Computed values

When an atomically thin sheet of tin sesquiselenide (Sn2Se3) (space group R-3m) (3 layers) is calculated with HISS, the electronic density of states near the Fermi level (within about 0.2 eV) is 0.277 states/eV per atom.
When Mn on the Ta site in tantalum phosphide (TaP) (space group I4_1md) (25% Mn) is calculated with optB88-vdW, the net spin magnetization integrated over the cell is 1.936 μ_B and the maximum atom-resolved spin moment is 2.333 μ_B.
We ran HSE06 on TaNbMo2 (space group P4/mmm) (remark: doubtful: it includes the strain energy of another functional's geometry) and found that its formation energy from the elements is -0.17 eV atom⁻¹.
In experiments on CdS (F-43m), the band gap is 2.37 eV (zincblende). We ran PBEsol on zincblende cadmium(II) sulfide (space group F-43m) and found that its calculated largest energy gap near the Fermi level is 1.012 eV and its calculated ε(lowest unoccupied) − ε(highest occupied) is 1.012 eV.
We ran r2SCAN+D3(BJ)-ATM on the (100) surface of Be3ZnO4 (space group I-42m) (4.0 Å film) and found that its E_surf is 3.28 J/m^2.
We ran PET-OMat-S+D3(BJ) (machine-learned potential) on MgHgZn2Se4 (space group I-42m) and found that its compression modulus is 55 GPa.
When a neutral vacant H site in TbC3O6H3 (space group R3m) (26-atom cell) is calculated with HSE06, the net spin magnetization integrated over the cell is 11 μ_B and the maximum atom-resolved spin moment is 5.936 μ_B.
We ran PBEsol on Ag4CuZn5(110) (space group P4/mmm) (6.3 Å film) and found that its E_surf is 1.18 J/m^2.
When Fr8Hg2AsP3 (space group Pm) is calculated with HSE06, the calculated energy band gap is 0.79 eV.
When F on the C site in 211 MAX phase Ti2AlC (1 in 8) is calculated with r2SCAN+SOC, the electronic density of states near the Fermi level (within about 0.4 eV) is 0.432 states/eV per atom.
When Ga on the Si site (site 3 of 4) in silicon dioxide (SiO2) (space group P2_1/c) (1 in 16) is calculated with r²SCAN, the length of lattice vector a is 8.843 angstrom, the unit-cell parameter b is 8.037 angstrom, the cell parameter along the c axis is 8.781 angstrom, the mean dopant–neighbour distance over the 4 closest atoms is 1.809 angstrom and the volume change per atom is 1.276 %.
We ran r²SCAN on Ca2Mg3Au2Ga (space group Cm) and found that its cell volume per atom is 22.7 Å³ per atom.
When Se on the S site (site 2 of 2) in MgZnS2 (space group Pna2_1) (1 in 16) is calculated with LDA (remark: doubtful: it includes the strain energy of another functional's geometry), the substitution energy E_sub is 0.61 eV.
We ran HSEsol on Ti2Ge(100) (space group P4/nmm) (11.0 Å film) and found that its calculated energy band gap is 0.00 eV.
When an atomically thin sheet of InGa5Te4S2 (space group Cm) (3 layers) is calculated with HISS (remark: doubtful), the CBM depth below vacuum is 3.85 eV.
When BaPd2SnSb (space group P4/nmm) is calculated with r²SCAN, the cell volume per atom is 24.4 Å³ per atom.
When Bi6O3GeS5 (space group Cmme) (middle pair) is calculated with rVV10 (remark: doubtful: the cells may differ in a second way, such as a distortion that only some of them made, so their differences needn't come from the stated change), the pair binding energy (negative = bound) is -0.184 eV.
When Ag3Cu2(101) (space group P4/nmm) (5.6 Å film) is calculated with AM05, the electronic density of states near the Fermi level (within about 0.2 eV) is 0.281 states/eV per atom.
We ran r2SCAN+rVV10 on a neutral Sn-on-Hf antisite defect (site 2 of 2) in Hf2TiSnS8 (space group P3m1) (36-atom cell, from the pure elements) and found that its defect formation energy is 4.40 eV.
When Sc4PtIn3 (space group P4/mmm) is calculated with HSE06, the calculated energy band gap is 0.00 eV.
When a neutral Se vacancy (site 3 of 3) in Sc6SnSe5 (space group C2/m) (36-atom cell, from the pure elements) is calculated with BEEF-vdW (remark: doubtful: it includes the strain energy of another functional's geometry), the defect formation energy is 3.63 eV.
When MgRuIrSn(110) (space group F-43m) (8.9 Å film) is calculated with r²SCAN, the average distance from each atom to its closest neighbor is 2.673 angstrom, the slab thickness d between the centres of the outermost atoms is 6.956 angstrom and the shortest interatomic distance is 2.612 angstrom.
We ran PET-OMAD-S (machine-learned potential) on In2Ag4BiSb (space group Amm2) and found that its θ_D^el is 149.7 K.
We ran r2SCAN+rVV10 on MnPtCu2(100) (space group I4/mmm) (7.4 Å film) and found that its WF is 4.44 eV.
When Ru on the Nb site in niobium subcarbide (Nb2C) (space group P-3m1) (1 in 18) is calculated with HSE06, the electronic density of states near the Fermi level (within about 0.4 eV) is 0.305 states/eV per atom.
We ran r²SCAN on the (110) surface of W (space group Pm-3n) (15.1 Å film) and found that its electronic density of states near the Fermi level (within about 0.2 eV) is 0.722 states/eV per atom.
When a neutral Ni-on-Co antisite in CoPtNi3Al3 (space group P4mm) (32-atom cell, from the pure elements) is calculated with AM05 (remark: doubtful: it includes the strain energy of another functional's geometry), the defect formation energy is -0.06 eV.
We ran PBEsol on Mo2InGaO8 (space group Imm2) and found that its electronic density of states near the Fermi level (within about 0.4 eV) is 0.385 states/eV per atom, its spin polarization ratio near the Fermi energy is 37.73 %, its maximum atom-resolved spin moment is 0.951 μ_B and its E_mix (ref. MoGaO4 and MoInO4, both I41md) is 9.584 meV/atom.
When a neutral Cu-on-Y antisite defect in YCu4P2 (space group P4_2/mnm) (28-atom cell) is calculated with HISS, the electronic density of states near the Fermi level (within about 0.4 eV) is 0.154 states/eV per atom.
When the (101) surface of scheelite SrWO4 (space group I41/a) (14.8 Å film) is calculated with vdW-DF-C09, the CBM depth below vacuum is 1.10 eV.
We ran HSE06 on D019 WIr3(10-11) (space group P6_3/mmc) (16.1 Å film) and found that its calculated energy band gap is 0.00 eV.
We ran r²SCAN on As on the Se site (site 1 of 3) in Zn7S4Se3 (space group R3m) (1 in 9) and found that its length of lattice vector a is 3.879 angstrom, its cell parameter along the c axis is 67.28 angstrom, its mean dopant–neighbour distance over the 4 closest atoms is 2.387 angstrom and its volume change per atom is -0.118 %.